Relaxed structures from a DFT study of NO adsorbed on Rh(111) precovered with 1.9 (EtCp) per nm²

They can include metastable forms and reference structures, such as a clean host or a free molecule. Learned potentials proposed many of the starting structures, and made any amorphous part.

A slab (C21H27NORh100), relaxed in rev-vdW-DF2 with the first 50 atoms held:
150
Lattice="13.4753 0 0 -6.7377 11.67 0 0 0 25" pbc="T T F"
Rh 0 1.556 6
Rh 2.695 1.556 6
Rh 5.39 1.556 6
Rh 8.085 1.556 6
Rh 10.78 1.556 6
Rh -1.347 3.89 6
Rh 1.348 3.89 6
Rh 4.043 3.89 6
Rh 6.738 3.89 6
Rh 9.433 3.89 6
Rh -2.695 6.224 6
Rh 0 6.224 6
Rh 2.695 6.224 6
Rh 5.39 6.224 6
Rh 8.085 6.224 6
Rh -4.043 8.558 6
Rh -1.347 8.558 6
Rh 1.348 8.558 6
Rh 4.043 8.558 6
Rh 6.738 8.558 6
Rh -5.39 10.892 6
Rh -2.695 10.892 6
Rh 0 10.892 6
Rh 2.695 10.892 6
Rh 5.39 10.892 6
Rh 1.348 0.778 8.2
Rh 4.043 0.778 8.2
Rh 6.738 0.778 8.2
Rh 9.433 0.778 8.2
Rh 12.128 0.778 8.2
Rh 0 3.112 8.2
Rh 2.695 3.112 8.2
Rh 5.39 3.112 8.2
Rh 8.085 3.112 8.2
Rh 10.78 3.112 8.2
Rh -1.347 5.446 8.2
Rh 1.348 5.446 8.2
Rh 4.043 5.446 8.2
Rh 6.738 5.446 8.2
Rh 9.433 5.446 8.2
Rh -2.695 7.78 8.2
Rh 0 7.78 8.2
Rh 2.695 7.78 8.2
Rh 5.39 7.78 8.2
Rh 8.085 7.78 8.2
Rh -4.043 10.114 8.2
Rh -1.347 10.114 8.2
Rh 1.348 10.114 8.2
Rh 4.043 10.114 8.2
Rh 6.738 10.114 8.2
Rh 6.744 2.327 10.348
Rh -2.692 4.673 10.347
Rh 2.707 0.005 10.377
Rh 5.389 0 10.378
Rh 10.775 0.001 10.375
Rh 1.344 2.342 10.381
Rh 4.046 2.345 10.37
Rh 9.439 2.324 10.375
Rh 12.12 2.326 10.363
Rh 0.019 4.657 10.376
Rh 2.692 4.666 10.376
Rh 5.38 4.653 10.377
Rh 8.088 4.662 10.357
Rh -4.042 7.025 10.377
Rh -1.342 7.012 10.364
Rh 1.358 7.001 10.362
Rh 4.035 7.003 10.366
Rh 6.729 7 10.352
Rh -5.379 9.334 10.366
Rh -2.697 9.34 10.376
Rh -0.007 9.336 10.359
Rh 5.39 9.346 10.367
Rh 2.694 9.356 10.383
Rh -6.737 11.667 10.372
Rh 1.349 11.661 10.383
Rh 2.685 1.548 12.507
Rh 0.007 1.57 12.509
Rh -1.359 3.897 12.512
Rh 9.465 3.932 12.504
Rh -2.701 6.207 12.504
Rh -0.021 6.239 12.506
Rh 5.414 6.241 12.512
Rh 8.067 6.218 12.527
Rh 4.041 8.537 12.512
Rh 1.334 8.552 12.519
Rh 6.731 8.552 12.512
Rh -5.419 10.896 12.507
Rh 0.006 10.855 12.498
Rh 5.373 1.552 12.585
Rh 8.077 1.565 12.578
Rh 6.75 3.923 12.605
Rh 2.683 6.242 12.611
Rh -1.355 8.54 12.613
Rh 5.389 10.871 12.606
Rh 10.784 1.575 12.668
Rh 4.019 3.911 12.665
Rh -4.058 8.543 12.744
Rh -2.698 10.908 12.684
Rh 1.315 3.905 12.763
Rh 2.684 10.879 12.757
N 6.723 2.339 13.857
C 2.717 5.648 14.639
C -1.863 8.87 14.641
C 4.889 11.166 14.637
C 11.538 0.968 14.663
C 10.156 1.36 14.717
C 3.478 3.404 14.716
C 3.907 4.773 14.671
C -2.012 10.342 14.679
C -3.412 10.668 14.721
C 9.346 0.126 14.763
C 2.003 3.394 14.77
C 1.532 4.756 14.785
C -3.238 8.305 14.773
C -4.171 9.403 14.758
C 3.495 10.66 14.787
H -1.233 3.889 14.903
H -2.924 6.183 14.908
H 8.014 6.495 14.863
H 1.275 8.805 14.884
H 12.367 1.593 14.998
H 4.883 5.117 15.02
H -0.106 6.135 14.979
H -1.221 11.004 15.04
O 6.716 2.313 15.087
H 9.786 2.307 15.115
H 4.09 2.585 15.097
H 3.779 8.552 15.07
H -3.82 11.602 15.111
H 8.337 0.13 15.177
H 1.451 2.548 15.184
H 2.732 6.583 15.208
H -1.056 8.405 15.221
H -5.185 9.349 15.158
H 5.691 10.668 15.199
C 0.324 5.272 15.533
C -3.427 6.99 15.488
C 3.257 9.393 15.572
C -0.769 4.261 15.84
C 8.615 6.579 15.793
C 1.801 9.035 15.834
H 8.585 5.598 16.288
H 1.26 9.861 16.321
H -0.378 3.396 16.398
H -1.567 4.718 16.444
H -2.856 7.06 16.437
H 8.11 7.311 16.443
H 0.704 5.696 16.485
H 1.722 8.153 16.487
H 3.778 9.526 16.542

A slab (C21H27NORh100), relaxed in rev-vdW-DF2 with the first 50 atoms held:
150
Lattice="13.4753 0 0 -6.7377 11.67 0 0 0 25" pbc="T T F"
Rh 0 1.556 6
Rh 2.695 1.556 6
Rh 5.39 1.556 6
Rh 8.085 1.556 6
Rh 10.78 1.556 6
Rh -1.347 3.89 6
Rh 1.348 3.89 6
Rh 4.043 3.89 6
Rh 6.738 3.89 6
Rh 9.433 3.89 6
Rh -2.695 6.224 6
Rh 0 6.224 6
Rh 2.695 6.224 6
Rh 5.39 6.224 6
Rh 8.085 6.224 6
Rh -4.043 8.558 6
Rh -1.347 8.558 6
Rh 1.348 8.558 6
Rh 4.043 8.558 6
Rh 6.738 8.558 6
Rh -5.39 10.892 6
Rh -2.695 10.892 6
Rh 0 10.892 6
Rh 2.695 10.892 6
Rh 5.39 10.892 6
Rh 1.348 0.778 8.2
Rh 4.043 0.778 8.2
Rh 6.738 0.778 8.2
Rh 9.433 0.778 8.2
Rh 12.128 0.778 8.2
Rh 0 3.112 8.2
Rh 2.695 3.112 8.2
Rh 5.39 3.112 8.2
Rh 8.085 3.112 8.2
Rh 10.78 3.112 8.2
Rh -1.347 5.446 8.2
Rh 1.348 5.446 8.2
Rh 4.043 5.446 8.2
Rh 6.738 5.446 8.2
Rh 9.433 5.446 8.2
Rh -2.695 7.78 8.2
Rh 0 7.78 8.2
Rh 2.695 7.78 8.2
Rh 5.39 7.78 8.2
Rh 8.085 7.78 8.2
Rh -4.043 10.114 8.2
Rh -1.347 10.114 8.2
Rh 1.348 10.114 8.2
Rh 4.043 10.114 8.2
Rh 6.738 10.114 8.2
Rh 6.744 2.327 10.348
Rh -2.692 4.674 10.345
Rh 2.708 0.004 10.377
Rh 5.389 0 10.378
Rh 10.775 0.001 10.377
Rh 1.344 2.339 10.377
Rh 4.047 2.345 10.37
Rh 9.437 2.325 10.374
Rh 12.119 2.326 10.363
Rh 0.018 4.656 10.372
Rh 2.693 4.667 10.374
Rh 5.379 4.653 10.379
Rh 8.087 4.662 10.357
Rh -4.043 7.025 10.377
Rh -1.343 7.012 10.363
Rh 1.358 7 10.363
Rh 4.034 7.003 10.368
Rh 6.729 7 10.353
Rh -5.378 9.333 10.367
Rh -2.697 9.339 10.376
Rh -0.007 9.336 10.359
Rh 5.39 9.346 10.368
Rh 2.694 9.357 10.384
Rh 1.349 11.661 10.383
Rh 6.738 11.665 10.371
Rh 2.685 1.545 12.506
Rh 0.004 1.569 12.505
Rh -1.359 3.899 12.508
Rh 9.466 3.934 12.504
Rh -2.7 6.205 12.503
Rh -0.021 6.24 12.501
Rh 5.413 6.242 12.514
Rh 8.066 6.219 12.528
Rh 4.041 8.538 12.513
Rh 1.336 8.552 12.518
Rh 6.731 8.553 12.514
Rh -5.419 10.895 12.507
Rh 0.006 10.856 12.498
Rh 5.373 1.552 12.585
Rh 8.076 1.566 12.578
Rh 6.749 3.924 12.606
Rh 2.678 6.241 12.619
Rh -1.353 8.54 12.61
Rh 5.39 10.877 12.615
Rh 10.785 1.581 12.671
Rh 1.317 3.898 12.729
Rh 4.02 3.914 12.669
Rh -4.056 8.54 12.747
Rh -2.698 10.905 12.687
Rh 2.687 10.881 12.755
N 6.721 2.339 13.857
C 2.662 5.62 14.647
C -1.851 8.864 14.64
C 4.889 11.209 14.643
C 11.509 1.012 14.672
C 10.118 1.374 14.716
C 1.994 3.349 14.737
C 3.468 3.389 14.714
C 3.868 4.768 14.685
C -2.005 10.335 14.68
C -3.405 10.656 14.724
C 9.332 0.126 14.759
C 1.494 4.701 14.751
C -3.222 8.293 14.775
C -4.16 9.388 14.762
C 3.502 10.678 14.787
H -2.894 6.17 14.916
H 8.04 6.47 14.858
H 1.286 8.831 14.884
H 12.32 1.657 15.018
H 4.835 5.129 15.041
H -0.113 6.096 15.042
H 3.795 8.565 15.048
H -1.215 11 15.041
O 6.715 2.313 15.087
H 9.726 2.316 15.104
H 1.443 2.496 15.141
H 4.092 2.582 15.099
H -3.816 11.588 15.117
H 8.323 0.11 15.171
H -0.58 4.404 15.231
H 2.65 6.556 15.214
H -1.04 8.401 15.217
H -5.173 9.331 15.165
H 5.696 10.726 15.21
C 0.228 5.123 15.453
C -3.406 6.976 15.491
C 3.277 9.402 15.563
C 8.637 6.56 15.79
C 1.823 9.042 15.833
H 8.609 5.579 16.288
H 1.288 9.859 16.341
H -2.84 7.052 16.442
H 8.125 7.291 16.435
H 1.748 8.148 16.47
H 3.808 9.524 16.529
C 0.427 5.24 16.971
H 1.22 5.962 17.218
H 0.713 4.269 17.404
H -0.501 5.573 17.46

A slab (C21H27NORh100), relaxed in rev-vdW-DF2 with the first 50 atoms held:
150
Lattice="13.4753 0 0 -6.7377 11.67 0 0 0 25" pbc="T T F"
Rh 0 1.556 6
Rh 2.695 1.556 6
Rh 5.39 1.556 6
Rh 8.085 1.556 6
Rh 10.78 1.556 6
Rh -1.347 3.89 6
Rh 1.348 3.89 6
Rh 4.043 3.89 6
Rh 6.738 3.89 6
Rh 9.433 3.89 6
Rh -2.695 6.224 6
Rh 0 6.224 6
Rh 2.695 6.224 6
Rh 5.39 6.224 6
Rh 8.085 6.224 6
Rh -4.043 8.558 6
Rh -1.347 8.558 6
Rh 1.348 8.558 6
Rh 4.043 8.558 6
Rh 6.738 8.558 6
Rh -5.39 10.892 6
Rh -2.695 10.892 6
Rh 0 10.892 6
Rh 2.695 10.892 6
Rh 5.39 10.892 6
Rh 1.348 0.778 8.2
Rh 4.043 0.778 8.2
Rh 6.738 0.778 8.2
Rh 9.433 0.778 8.2
Rh 12.128 0.778 8.2
Rh 0 3.112 8.2
Rh 2.695 3.112 8.2
Rh 5.39 3.112 8.2
Rh 8.085 3.112 8.2
Rh 10.78 3.112 8.2
Rh -1.347 5.446 8.2
Rh 1.348 5.446 8.2
Rh 4.043 5.446 8.2
Rh 6.738 5.446 8.2
Rh 9.433 5.446 8.2
Rh -2.695 7.78 8.2
Rh 0 7.78 8.2
Rh 2.695 7.78 8.2
Rh 5.39 7.78 8.2
Rh 8.085 7.78 8.2
Rh -4.043 10.114 8.2
Rh -1.347 10.114 8.2
Rh 1.348 10.114 8.2
Rh 4.043 10.114 8.2
Rh 6.738 10.114 8.2
Rh 6.739 2.333 10.348
Rh 2.696 0.013 10.371
Rh 13.47 0.005 10.373
Rh -1.337 2.328 10.365
Rh 1.348 2.334 10.376
Rh 4.036 2.332 10.374
Rh 9.431 2.346 10.36
Rh -2.69 4.678 10.369
Rh 0.017 4.663 10.368
Rh 2.682 4.669 10.369
Rh 5.383 4.66 10.357
Rh 8.084 4.677 10.375
Rh -4.041 7.001 10.377
Rh -1.36 6.991 10.371
Rh 1.344 7.017 10.369
Rh 4.041 7.011 10.369
Rh 6.749 6.995 10.368
Rh -5.381 9.338 10.37
Rh -2.702 9.33 10.369
Rh 0.006 9.325 10.367
Rh 2.697 9.335 10.376
Rh 5.388 9.329 10.374
Rh -1.34 11.666 10.36
Rh 1.353 11.665 10.374
Rh 4.03 11.665 10.37
Rh 10.774 1.564 12.521
Rh -1.351 3.897 12.501
Rh 4.032 3.925 12.496
Rh 9.465 3.886 12.495
Rh -0.002 6.224 12.513
Rh 2.685 6.219 12.504
Rh 5.388 6.218 12.519
Rh -1.34 8.556 12.503
Rh 6.719 8.57 12.51
Rh -5.393 10.868 12.512
Rh -2.688 10.895 12.523
Rh -0.026 10.865 12.494
Rh 5.408 10.905 12.512
Rh -0.02 1.548 12.647
Rh 5.382 1.533 12.6
Rh 8.111 1.563 12.601
Rh 6.717 3.911 12.602
Rh 4.058 8.547 12.64
Rh -4.041 8.581 12.648
Rh 2.703 1.545 12.679
Rh 1.333 3.904 12.701
Rh -2.679 6.231 12.7
Rh 8.071 6.222 12.685
Rh 1.342 8.54 12.703
Rh 2.698 10.905 12.68
N 6.74 2.334 13.857
C 1.864 1.274 14.674
C 0.487 1.843 14.692
C 2.837 2.331 14.706
C 0.694 3.318 14.705
C 2.103 3.612 14.714
C 8.68 5.72 14.709
C 10.157 5.709 14.715
C -2.862 7.073 14.706
C 8.258 7.094 14.677
C -4.032 7.996 14.694
C 2.174 8.277 14.704
C 3.556 8.834 14.689
C 1.216 9.35 14.717
C 3.361 10.311 14.672
C 1.959 10.626 14.708
H 11.072 1.816 14.865
H 5.033 6.349 14.857
H -2.611 10.515 14.863
H 2.055 0.272 15.062
H 3.85 2.233 15.102
O 6.739 2.335 15.085
H -0.061 4.002 15.097
H 2.541 4.529 15.111
H -2.747 4.867 15.11
H 8.086 4.895 15.108
H 1.959 7.28 15.095
H -1.89 7.38 15.098
H 7.298 7.436 15.064
H 0.203 9.272 15.115
H 4.135 10.976 15.059
H 1.539 11.552 15.107
H 12.914 0.132 15.438
H 5.56 8.783 15.439
H -4.984 9.759 15.447
C -0.469 1.204 15.692
C 4.585 8.325 15.69
C -4.101 9.142 15.696
C 11.627 1.841 15.825
C 4.728 6.813 15.818
C -2.86 10.018 15.824
H 11.693 2.896 16.133
H 3.782 6.337 16.121
H -1.977 9.433 16.124
H 11.018 1.316 16.577
H 5.485 6.547 16.573
H -3.006 10.805 16.579
H 0.029 1.239 16.684
H -4.315 8.692 16.689
H 4.304 8.735 16.683

A slab (C21H27NORh100), relaxed in rev-vdW-DF2 with the first 50 atoms held:
150
Lattice="13.4753 0 0 -6.7377 11.67 0 0 0 25" pbc="T T F"
Rh 0 1.556 6
Rh 2.695 1.556 6
Rh 5.39 1.556 6
Rh 8.085 1.556 6
Rh 10.78 1.556 6
Rh -1.347 3.89 6
Rh 1.348 3.89 6
Rh 4.043 3.89 6
Rh 6.738 3.89 6
Rh 9.433 3.89 6
Rh -2.695 6.224 6
Rh 0 6.224 6
Rh 2.695 6.224 6
Rh 5.39 6.224 6
Rh 8.085 6.224 6
Rh -4.043 8.558 6
Rh -1.347 8.558 6
Rh 1.348 8.558 6
Rh 4.043 8.558 6
Rh 6.738 8.558 6
Rh -5.39 10.892 6
Rh -2.695 10.892 6
Rh 0 10.892 6
Rh 2.695 10.892 6
Rh 5.39 10.892 6
Rh 1.348 0.778 8.2
Rh 4.043 0.778 8.2
Rh 6.738 0.778 8.2
Rh 9.433 0.778 8.2
Rh 12.128 0.778 8.2
Rh 0 3.112 8.2
Rh 2.695 3.112 8.2
Rh 5.39 3.112 8.2
Rh 8.085 3.112 8.2
Rh 10.78 3.112 8.2
Rh -1.347 5.446 8.2
Rh 1.348 5.446 8.2
Rh 4.043 5.446 8.2
Rh 6.738 5.446 8.2
Rh 9.433 5.446 8.2
Rh -2.695 7.78 8.2
Rh 0 7.78 8.2
Rh 2.695 7.78 8.2
Rh 5.39 7.78 8.2
Rh 8.085 7.78 8.2
Rh -4.043 10.114 8.2
Rh -1.347 10.114 8.2
Rh 1.348 10.114 8.2
Rh 4.043 10.114 8.2
Rh 6.738 10.114 8.2
Rh 6.745 2.332 10.348
Rh -0.002 9.33 10.349
Rh 2.692 0.007 10.352
Rh 5.396 0 10.358
Rh 10.779 0 10.372
Rh 1.342 2.343 10.372
Rh 4.051 2.349 10.377
Rh 9.434 2.338 10.372
Rh 12.121 2.33 10.365
Rh -2.698 4.674 10.36
Rh 0.009 4.663 10.361
Rh 2.694 4.669 10.373
Rh 5.382 4.658 10.368
Rh 8.083 4.671 10.376
Rh -1.351 6.992 10.367
Rh 1.364 6.997 10.373
Rh 4.032 7.001 10.381
Rh 6.739 6.991 10.373
Rh 9.429 7.002 10.376
Rh -5.382 9.328 10.364
Rh -2.714 9.322 10.38
Rh 5.393 9.343 10.379
Rh 2.698 9.358 10.374
Rh 1.355 11.668 10.378
Rh 6.725 11.659 10.38
Rh 2.694 1.524 12.514
Rh 0.021 1.562 12.512
Rh -1.345 3.895 12.515
Rh 9.466 3.898 12.498
Rh -0.017 6.238 12.508
Rh 5.396 6.232 12.502
Rh 4.043 8.547 12.503
Rh -1.332 8.568 12.509
Rh 1.34 8.56 12.513
Rh 6.73 8.574 12.502
Rh -0.015 10.842 12.511
Rh -5.38 10.896 12.512
Rh -2.697 10.906 12.531
Rh 5.366 1.525 12.606
Rh 8.075 1.558 12.587
Rh 10.786 1.575 12.59
Rh 1.318 3.88 12.633
Rh 6.732 3.904 12.583
Rh -2.679 6.235 12.611
Rh 4.011 3.893 12.663
Rh 2.677 6.239 12.717
Rh 8.07 6.214 12.678
Rh -4.035 8.573 12.745
Rh 2.672 10.897 12.724
Rh 5.394 10.885 12.707
N 6.724 2.344 13.858
C 10.85 1.055 14.632
C -3.235 6.508 14.636
C 11.979 0.099 14.692
C 9.625 0.243 14.72
C 3.189 3.568 14.66
C 1.812 4.135 14.685
C 4.157 4.627 14.706
C 2.016 5.611 14.713
C 3.424 5.907 14.732
C 8.896 5.893 14.673
C 7.908 6.938 14.715
C 4.708 10.432 14.738
C -3.44 7.979 14.774
C 8.617 8.232 14.755
C 3.225 10.515 14.804
H -1.075 4.065 14.854
H 2.284 8.58 14.939
H -1.445 8.75 14.94
H -2.952 10.812 14.855
H 3.389 2.558 15.03
H 8.724 4.875 15.031
H 12.963 0.376 15.074
H 8.688 0.658 15.091
O 6.735 2.369 15.087
H 5.169 4.511 15.098
H 1.253 6.288 15.105
H 3.859 6.818 15.147
H 6.894 6.817 15.104
H 10.906 2.011 15.165
H -2.424 6.044 15.21
H 8.153 9.134 15.158
H 5.245 9.576 15.154
H 0.438 10.314 15.182
H 0.759 2.415 15.405
C -2.404 8.798 15.503
C 2.415 9.486 15.564
C 0.858 3.481 15.677
C -0.52 4.113 15.814
C -2.76 10.248 15.793
C 1.05 9.975 16.038
H -0.457 5.174 16.104
H -1.938 10.758 16.316
H 3.016 9.166 16.438
H -3.667 10.329 16.413
H -2.202 8.273 16.46
H 0.504 9.162 16.539
H -1.117 3.591 16.578
H 1.356 3.501 16.668
H 1.141 10.813 16.745

A slab (C21H27Rh100), relaxed in rev-vdW-DF2 with the first 50 atoms held:
148
Lattice="13.4753 0 0 -6.7377 11.67 0 0 0 25" pbc="T T F"
Rh 0 1.556 6
Rh 2.695 1.556 6
Rh 5.39 1.556 6
Rh 8.085 1.556 6
Rh 10.78 1.556 6
Rh -1.347 3.89 6
Rh 1.348 3.89 6
Rh 4.043 3.89 6
Rh 6.738 3.89 6
Rh 9.433 3.89 6
Rh -2.695 6.224 6
Rh 0 6.224 6
Rh 2.695 6.224 6
Rh 5.39 6.224 6
Rh 8.085 6.224 6
Rh -4.043 8.558 6
Rh -1.347 8.558 6
Rh 1.348 8.558 6
Rh 4.043 8.558 6
Rh 6.738 8.558 6
Rh -5.39 10.892 6
Rh -2.695 10.892 6
Rh 0 10.892 6
Rh 2.695 10.892 6
Rh 5.39 10.892 6
Rh 1.348 0.778 8.2
Rh 4.043 0.778 8.2
Rh 6.738 0.778 8.2
Rh 9.433 0.778 8.2
Rh 12.128 0.778 8.2
Rh 0 3.112 8.2
Rh 2.695 3.112 8.2
Rh 5.39 3.112 8.2
Rh 8.085 3.112 8.2
Rh 10.78 3.112 8.2
Rh -1.347 5.446 8.2
Rh 1.348 5.446 8.2
Rh 4.043 5.446 8.2
Rh 6.738 5.446 8.2
Rh 9.433 5.446 8.2
Rh -2.695 7.78 8.2
Rh 0 7.78 8.2
Rh 2.695 7.78 8.2
Rh 5.39 7.78 8.2
Rh 8.085 7.78 8.2
Rh -4.043 10.114 8.2
Rh -1.347 10.114 8.2
Rh 1.348 10.114 8.2
Rh 4.043 10.114 8.2
Rh 6.738 10.114 8.2
Rh 2.704 0.002 10.377
Rh 1.342 2.341 10.379
Rh 4.037 2.344 10.364
Rh 6.743 2.325 10.355
Rh 9.448 2.321 10.366
Rh 12.121 2.328 10.364
Rh -2.688 4.674 10.352
Rh 0.019 4.657 10.379
Rh 2.693 4.666 10.377
Rh 5.377 4.661 10.369
Rh 8.089 4.668 10.352
Rh -4.041 7.026 10.378
Rh -1.342 7.01 10.368
Rh 1.357 7.001 10.365
Rh 4.034 7.005 10.365
Rh 6.729 7.002 10.353
Rh -5.378 9.333 10.367
Rh -2.698 9.339 10.376
Rh -0.006 9.332 10.365
Rh 5.391 9.345 10.368
Rh 2.693 9.354 10.384
Rh -6.736 11.666 10.373
Rh -1.357 11.666 10.376
Rh 1.355 11.655 10.375
Rh 4.042 11.668 10.375
Rh 2.693 1.549 12.503
Rh 0.009 1.569 12.509
Rh 5.406 1.568 12.51
Rh 8.062 1.573 12.507
Rh -1.36 3.896 12.516
Rh 6.754 3.884 12.517
Rh 9.429 3.904 12.512
Rh -2.705 6.197 12.508
Rh -0.017 6.236 12.509
Rh 5.415 6.235 12.509
Rh 8.069 6.212 12.521
Rh 4.043 8.535 12.513
Rh 6.732 8.545 12.515
Rh 1.335 8.553 12.521
Rh -5.415 10.896 12.508
Rh 0.012 10.9 12.507
Rh 2.693 6.235 12.612
Rh -1.35 8.546 12.609
Rh 5.391 10.869 12.607
Rh 10.786 1.574 12.671
Rh 4.064 3.888 12.675
Rh -4.055 8.539 12.743
Rh -2.691 10.91 12.687
Rh 1.328 3.899 12.759
Rh 2.684 10.882 12.76
C 2.747 5.628 14.636
C -1.858 8.862 14.638
C 4.884 11.165 14.636
C 11.536 0.968 14.661
C 10.153 1.363 14.714
C 3.503 3.38 14.714
C 3.937 4.75 14.672
C -2.006 10.334 14.678
C -3.406 10.662 14.718
C 9.342 0.131 14.756
C 2.027 3.374 14.761
C 1.56 4.738 14.781
C -3.232 8.299 14.77
C -4.165 9.396 14.755
C 3.487 10.661 14.784
H -1.206 3.88 14.903
H -2.929 6.174 14.902
H 8.013 6.502 14.882
H 1.27 8.806 14.874
H 12.364 1.591 15
H 4.909 5.097 15.028
H -0.073 6.122 14.98
H -1.212 10.991 15.04
H 9.789 2.313 15.108
H 4.104 2.553 15.096
H 3.775 8.555 15.072
H -3.816 11.594 15.112
H 8.328 0.131 15.162
H 1.472 2.53 15.175
H 2.765 6.561 15.209
H -1.051 8.396 15.218
H -5.179 9.343 15.157
H 5.682 10.667 15.201
C 0.356 5.256 15.533
C -3.42 6.984 15.487
C 3.249 9.396 15.572
C -0.741 4.249 15.84
C 8.622 6.584 15.807
C 1.793 9.033 15.828
H 8.593 5.605 16.306
H 1.247 9.855 16.317
H -0.352 3.382 16.396
H -1.536 4.709 16.444
H -2.839 7.052 16.43
H 0.739 5.678 16.485
H 8.128 7.321 16.46
H 1.714 8.147 16.475
H 3.766 9.531 16.544
